DFT results

- 4H-SiC in P6_3mc, (B_Si–C_i) defect complex, 4H polytype, charge 0, spin 1/2, on the hexagonal site of Si, about Cs symmetry, nucleus: B with 3 C at 1.46 to 1.58 Å, part of the defect, 1.46 Å from the atom with the most spin: HSE06 (remark: in a test radical the isotropic part was over 25% off the all-electron value) boron-11 hyperfine tensor eigenvalue closest to zero -21.4 MHz, principal ¹¹B hyperfine coupling constant with the second-largest absolute value -24.5 MHz, largest-magnitude principal value of the ¹¹B hyperfine tensor -27.9 MHz, core spin-polarisation contribution to the ¹¹B Fermi contact term 1.95 MHz
- cleavage of hydrogen from surface-bound SiHBr2, with SiBr2 and H both staying adsorbed, on C54-TiSi2(111) terminated by silicon: harmonic transition-state theory on optB88-vdW//rev-vdW-DF2 (remark: the same calculation in rev-vdW-DF2 missed its lab check on barriers) log10(k_f/s⁻¹) at 200 °C 10.1, log10(k_f/s⁻¹) at 300 °C 10.5, log10(k_f/s⁻¹) at 400 °C 10.9, log10(k_rev/s⁻¹) at 300 °C, per site at unit coverages 9.9
- Si, C_i defect, charge 0, atom: C with 3 Si at 1.73 to 1.81 Å, part of the defect: PBEsol ΔSCF on r2SCAN geometries (remark: such values missed their lab check; one k-point can split like atoms by about 0.3 eV; r2SCAN's shift here is over 100% off that measured for like bonds) C 1s core-level binding energy shift relative to substitutional C on the Si site in charge state 0 -2.27 eV
- clean (110) surface of tungsten, reaction Hf(MeCp)2Me(OMe) → Hf(MeCp)2(OMe)* + Me* (Hf(MeCp)2Me(OMe) = methoxo(methyl)bis(methylcyclopentadienyl)hafnium) at a full inhibitor layer of ethanol (bound by EtOH → C2H5O* + ½ H2; 6.7 per nm²), less one molecule per cell,, 1.48 nm² slab cell, gas phase at 10 Pa: transition-state theory on optB88-vdW//r2SCAN+rVV10 (remark: not checked against measurements; an unconfirmed saddle; the reference layer relaxed to a lower form; with estimated vibrations) decadic logarithm of the rate coefficient in s⁻¹ for reaction out of the adsorbed state at 250 °C -9.9
- initially clean amorphous InGaZnO4 with 12.0 adsorbed H atoms per nm², reaction 1/2 H2(g) → H(surface), surface area of 1.16 nm² per cell: rev-vdW-DF2//r2SCAN+rVV10 (remark: not checked against measurements; a rebuilt layer, which a real surface needn't reach; one patch of a glass that a learned potential made) mean differential reaction energy over the range from zero to this coverage -0.37 eV, ΔE_r averaged over the coverage interval starting at 6.9 nm⁻² and ending at this coverage -0.19 eV
- splitting of the SiF2-Si bond by H2O at a (100)-type edge atom of a water-solvated ten-atom silicon cage with dangling bonds saturated by hydrogen, model with 3 extra explicit waters, reacting associatively in pure water: ωB97M-V/SMD//B3LYP-D4 (remark: this method missed its lab check) G(reactant complex) − G(separated reactants) at 25 °C 25.6 kJ/mol, ΔG‡(TS1) vs. separated reactants (Si–O formation + H transfer, 25 °C) 43.1 kJ/mol, G_rel of the 1st intermediate (adduct, T = 25 °C, referenced to separated reactants) 26.7 kJ/mol, Gibbs free energy of TS2 (Si–Si bond cleavage) relative to the separated reactants at 25 °C 53.6 kJ/mol, ΔG(separated reactants → Int2) at 25 °C, with the bond cleaved and a new substituent on the central atom 46.3 kJ/mol, Gibbs free energy of TS3 (2 H transfers) relative to the separated reactants at 25 °C 52.3 kJ/mol
- an isolated pair of neutral Ca and Cu atoms, lowest electronic state found, spin-unrestricted: scalar-relativistic r2SCAN N_α − N_β at R = 1.8 Å 1, N_α − N_β at R = 2 Å 1, N_α − N_β at R = 2.2 Å 1
- monoclinic HfO2 in P21/c, interstitial H, net spin 0 μB at charge +1 and 1 μB at charge 0, in a metastable form at charge 0: HSE06 (remark: one charge is never the lowest (negative U); from an extrapolated curve; such barriers missed their lab check, and real ones can be far lower) classical activation energy for electron capture at charge +1, from the CC diagram 0.09 eV, Marcus barrier for conduction-band electron capture by the +1 charge state 0.11 eV
- unsupported (110) nanosheet comprising 8 cationic layers of orthorhombic Pca21-ZrO2, bulk P along [001], NH-substituted surfaces (3 O replaced per 37 Å² on each): LDA on r2SCAN+rVV10 geometries (remark: not checked against measurements) specific surface energy (mean of both faces, relative to the crystal and free NH3 and H2O at 0 K) 3.08 J m-2, ΔE vs. bulk m-phase (P21/c) and free NH3 and H2O at 0 K 934.4 meV per cation, polymorph energy of the bulk from which the slab was cut, measured from the monoclinic (P21/c) bulk 40.1 meV per cation, surface functionalization energy per O replaced by NH (from the bare film, reactant NH3, byproduct H2O, negative if downhill) 1.053 eV
- orthorhombic Hf0.5Zr0.5O2(100) on amorphous Al2O3, O atom (bonded to 1 Al at 1.75 Å, 1 Zr at 2.12 Å and 1 Hf at 2.13 Å; at the interface) in a stack: PBEsol ΔSCF on HSE06 geometries (remark: atoms' shifts narrowly missed their lab check; one small model of the interface; the alloy is an ordered stand-in) O 1s binding energy shift with respect to the average peak position within the orthorhombic Hf0.5Zr0.5O2 -0.05 eV, initial-state part of the O 1s shift (relative to the mean line inside the orthorhombic Hf0.5Zr0.5O2) -0.47 eV, final-state (screening) part of the O 1s shift (relative to the mean line inside the orthorhombic Hf0.5Zr0.5O2) 0.42 eV
- elementary step SiFI2* → SiFI* + I* on the Si-terminated (011) surface of IrSi (axes b < a < c): harmonic transition-state theory on rev-vdW-DF2 (remark: this method missed its lab check on barriers; the saddle has no imaginary mode on a rigid slab) log10(k_f/s⁻¹) at 200 °C 11.2, log10(k_f/s⁻¹) at 300 °C 11.4, log10(k_f/s⁻¹) at 400 °C 11.6, log10(k_rev/s⁻¹) at 300 °C, per site at unit coverages 5.6
- α-quartz SiO2 in P3_221, (C_Si–Cu_i) defect complex, charge +2, spin 1/2, about C1 symmetry, nucleus: O with 2 Si at 1.62 to 1.64 Å, 2.49 Å from the atom with the most spin: HSE06 PAW-sphere p spin population of the atom 0.006 electrons
- reactant complex of the gas-phase abstraction Ru(EtCp)(dmpd) + OH → Ru(cyclo[C(CHCH3)CHCHCHCH])(dmpd) + H2O, doublet; dmpd: 2,4-dimethylpentadienyl: PBE0-D3(BJ)//ωB97X-D3(BJ) (remark: not checked against measurements) ΔH(298 K) relative to separated reactants -42.2 kJ/mol
- YAl3N4 in Cm, Ge_Al defect, ordered compound, not a random alloy, Wyckoff site 2a, 4 × N at d_avg = 1.96 Å: HSE06 Ge–N nearest-neighbour bond length for charge +1 1.88 angstrom, distance of the Ge atom from the lattice site, charge +1 0.01 angstrom, Ge–N nearest-neighbour bond length for charge -1 1.97 angstrom, distance of the Ge atom from the lattice site, charge -1 0.19 angstrom
- amorphous In-Ga-Zn oxide (In:Ga:Zn = 2:1:1), Zn atom (bonded to 4 O; 2.25 Å from the defect) at interstitial H (charge +1; as a hydroxyl; nearest metals Zn at 2.3 Å, Zn at 2.3 Å, In at 2.6 Å, Ga at 2.8 Å and In at 3.0 Å): r²SCAN (remark: such values missed their lab check; a learned potential made the glass) nuclear quadrupole coupling constant C_Q of ⁶⁷Zn -8.7 MHz, EFG tensor asymmetry 0.42
- reaction Ti(CH3CH(CH2)CH3)Br3* + H* → TiBr3* + CH3CH(CH3)CH3* on Al-terminated γ-TiAl(110): rev-vdW-DF2 (remark: this method missed its lab check; a much lower path may exist) ΔE‡ from the separately adsorbed reactants 1.29 eV
- reaction [TaF(OH)5]⁻ + HF ⇌ [TaF2(OH)4]⁻ + H2O in aqueous solution: ωB97M-V/SMD//B3LYP-D4 with no outer waters (remark: not checked against measurements, and ωB97M-V/SMD's mean absolute error on binding constants is 8.1 log units) logarithm of the equilibrium constant (log_10 K) at 25 °C 10.5, standard Gibbs free energy of reaction at 25 °C -59.8 kJ/mol
- wz-Ga0.75Sc0.25N with a cation-site Lu concentration of 8.33%, zero stress, one Ga32Sc12Lu4N48 SQS supercell, best unconstrained minimum-energy path found for switching 48 f.u.: r2SCAN+rVV10 saddle-point volume per cation site 25.12 Å³, ratio of lattice constants c/a at the transition state 1.562, computed bandgap (at the transition state) 2.41 eV
- reaction Al(Me-amd)* → Al* + Me-amd* on Al/Rh-terminated RhAl(110), Me-amd: N,N'-dimethylacetamidinate: harmonic transition-state theory on rev-vdW-DF2 (remark: this method missed its lab check on barriers; DFT didn't follow the whole path) log10(k_f/s⁻¹) at 200 °C -3.2, log10(k_f/s⁻¹) at 300 °C -0.9, log10(k_f/s⁻¹) at 400 °C 0.8, log10(k_rev/s⁻¹) at 300 °C, per site at unit coverages 9.4
- amorphous 2:3:1 indium-gallium-zinc oxide, O atom (bonded to 1 In, 1 Ga and 2 Zn at 1.90 to 2.15 Å), pristine, quenched model 2: LAK on r2SCAN geometries (remark: such values missed their lab check; a learned potential made the glass) ¹⁷O quadrupolar coupling constant C_Q 2.77 MHz
- gas-phase reaction W(vtms)(CO)5 → W(vtms)(CO)4 + CO, vtms: vinyltrimethylsilane: a collision-limit estimate on ωB97M(2)//PBE0-D3(BJ) (remark: not checked against measurements) log10 of an upper bound on the high-pressure rate constant in s⁻¹ at 200 °C 3.3, log10 of an upper bound on the high-pressure rate constant in s⁻¹ at 300 °C 5.8, log10 of an upper bound on the high-pressure rate constant in s⁻¹ at 400 °C 7.6
- polar orthorhombic (Pca21) ZrO2 with Si on 6.25% of the cation sites, (001) film at -1% biaxial strain, one quasi-random Zr30Si2O64 cell, lowest unconstrained path found for polarization reversal in 32 formula units: LDA (remark: not checked against measurements; the path passes a structure below both polar states) activation barrier for ferroelectric switching 0.3 meV per formula unit
- amorphous Al2O3 with 7.2×10¹⁴ OH/cm², reaction [C4H12NSi]* + Mo(PhEt)2 → [C4H12NSi]Mo(PhEt)* + PhEt (Mo(PhEt)2 = bis(ethylbenzene)molybdenum) at a full inhibitor layer of bis(dimethylamino)dimethylsilane (bound by SiMe2(NMe2)2 + H* → SiC4H12N* + C2H7N; 1.8 per nm²), less one molecule per cell,, A = 1.11 nm² per cell: r2SCAN+rVV10 (remark: not checked against measurements; crowded by its periodic images; from a constrained structure, not a true saddle; one patch of a glass that a learned potential made; the slab has a lower form) activation energy from the adsorbed state 3.12 eV
- Rh in Fm-3m, Zr on Rh's site: r²SCAN (remark: the same calculation in PBEsol missed its lab check) triply degenerate eigenvalue of the elastic dipole tensor (> 0 for dilatation of the crystal) 11.1 eV